Computed values

We ran HSE06 on BaSrBeAs2 (Cmc21) and found that its calculated band gap is 0.3 eV.
We ran HSE06 on ordered GeS1.5Se0.5 (Pm) ((100)-plane biaxial strain: -2%) and found that its calculated band gap is 0.7 eV.
We ran AM05 on CaGaIn5 (P4/mmm) and found that its calculated band gap is 0.0 eV.
We ran WC on In2Al3P4As (R3m) and found that its calculated band gap is 0.6 eV.
When Ti4RuCu3 (P4mm) is calculated with HSE06, the calculated band gap is 0.0 eV.
We ran HSE06 on SrMgZn2Ga (Imm2) and found that its calculated band gap is 0.0 eV.
When Rb2K2BeAsP (R3m) is calculated with HSE06, the calculated band gap is 1.5 eV.
We ran HSE06 on Hf3BC3 (P4/mmm) and found that its calculated band gap is 0.0 eV.
We ran HSE06 on LaRuGe (P63/mmc) and found that its calculated band gap is 0.0 eV.
When HfSe2I2 (C2/m) is calculated with GAM, the calculated band gap is 1.3 eV.
When ordered MoGe0.5Si1.5 (P4/nmm) is calculated with WC, the calculated band gap is 0.0 eV.
We ran HSE06 on YPtAuAg (I-4m2) (uniaxial strain ∥ [001]: +0.5%) and found that its calculated band gap is 0.0 eV.
We ran HSE06 on BaScGeF (P4/nmm) ((110)-plane biaxial strain: -1%) and found that its calculated band gap is 1.3 eV.
We ran TM on ordered Mg0.5Hg0.5Se (I-42d) (uniaxial strain ∥ [001]: -2%) and found that its calculated band gap is 1.0 eV.
When BaMgAg2Te2F2 (P4mm) is calculated with AM05 (remark: doubtful: the gap is so narrow that the bands may be crossed or inverted), the calculated band gap is 0.1 eV.
We ran HSE06 on BaHBrCl (Pm) ((001)-plane biaxial strain: -1%) and found that its calculated band gap is 6.3 eV.
When Ba2LaBiO6 (C2/m) (uniaxial strain ∥ [010]: -3%) is calculated with HSE12, the calculated band gap is 4.2 eV. Experiment gives unstrained Ba2LaBiO6 (monoclinic double perovskite, C2/m) an optical gap of 1.77 eV (powder, diffuse reflectance).
We ran HSE06 on spinel CdIn2O4 ((111)-plane biaxial strain: -2.4%) and found that its calculated band gap is 2.6 eV.
When KIrSe2 (P-3m1) is calculated with HSE06, the calculated band gap is 2.0 eV.
We ran M06-SX on MgPb2Sn2Te5 (Imm2) and found that its calculated band gap is 0.7 eV.
When MgCdSTe (R3m) ((0001)-plane biaxial strain: +1%) is calculated with HSE06, the calculated band gap is 1.7 eV.
When MoN (P63/mmc) ((11-20)-plane biaxial strain: -2.4%) is calculated with HSE06, the calculated band gap is 0.0 eV. Measurements on unstrained MoN (phase not stated) find a band gap of 0 eV (a metal, no gap).
When ScTiPt2 (P4/mmm) (lattice fixed to that of ScTiNi2) is calculated with HSE06, the calculated band gap is 0.0 eV.
We ran DD-PBE0 on ScSBr (C2/m) and found that its calculated band gap is 3.9 eV.